Calculated properties

RuPt (space group I4_1/amd, tetragonal) by PBEsol+DMFT => long-time d-shell moment in the paramagnet (maximum over sites) 0.169 μB, largest instantaneous d-shell moment m_inst 1.607 μB, quasi-particle mass in units of the bare band mass 1.159
HfRh (space group Pmma, orthorhombic) by PBEsol+DMFT => long-time d-shell moment in the paramagnet (maximum over sites) 0.052 μB, largest instantaneous d-shell moment m_inst 1.231 μB, quasi-particle mass in units of the bare band mass 1.049
B2 RhAl (space group Pm-3m, cubic) by PBEsol+DMFT => long-time d-shell moment in the paramagnet (maximum over sites) 0.032 μB, largest instantaneous d-shell moment m_inst 1.120 μB, quasi-particle mass in units of the bare band mass 1.072
VWCN (space group Amm2, orthorhombic), on the lattice of NbWCN by PBEsol+DMFT => long-time d-shell moment in the paramagnet (maximum over sites) 0.089 μB, largest instantaneous d-shell moment m_inst 1.756 μB, quasi-particle mass in units of the bare band mass 1.195